{"compound": "C on Si's site with added H near the interface of nitrided SiO2 on 4H-SiC(11-20)", "system": "0.9 Å into the 4H-SiC from interface 1", "method": "DFT-r2SCAN", "remark": "one site in one model; shallow levels aren't counted; the passivant doesn't stay bonded at the defect", "stable charge state q at EF = EV (4H-SiC) [e]": 1, "equilibrium charge state at EF = EC in 4H-SiC [e]": -1}